Simulation summary

Crystal; Space group; System; Functional; Result
tetragonal AsTiV; I4/mmm, tetragonal; temperature: 300; PET-MAD, anharmonic (SCPH), on a structure that the potential relaxed and DFT didn't; "lowest static phonon frequency in the supercell at 300 K (SCPH, machine-learned potential) 21 cm⁻¹; static frequency of the softest cell-doubling mode at 300 K (SCPH, machine-learned potential) 25 cm⁻¹; SCPH anharmonicity score at 300 K computed with a machine-learned interatomic potential 0.36; vibrational contribution to the free energy at 300 K by SCPH with a machine-learned force field (MLFF) -1.3 meV atom⁻¹"
dolomite CaMg(CO3)2; R-3; temperature: 300; PET-OMAD, anharmonic (SCPH), on a structure that the potential relaxed and DFT didn't; "lowest static phonon frequency in the supercell at 300 K (SCPH, machine-learned potential) 70 cm⁻¹; static frequency of the softest cell-doubling mode at 300 K (SCPH, machine-learned potential) 70 cm⁻¹; lowest static optical phonon frequency at Γ, if that mode is polar (SCPH, ML potential, 300 K) 139 cm⁻¹; σ^A (300 K, SCPH, MLIP, incl. zero-point motion) 0.23; vibrational contribution to the free energy at 300 K by SCPH with a machine-learned force field (MLFF) 80.9 meV atom⁻¹; lowest temperature of dynamical stability from SCPH with an MLIP 0.0 K"